DFT results

I<sub>2</sub>O<sub>5</sub> (P2<sub>1</sub>/c, #14) (+3% equibiaxial strain in (010)) was studied in DFT-PBEsol, where its electron effective mass equals 0.82 m0.